Calculated properties

According to r2SCAN, MgHgS2 in I-42d (remark: signs depend on the cell's orientation) has a piezoelectric charge coefficient d14 of 15.4 pC/N and a piezoelectric charge coefficient d36 of 16.7 pC/N.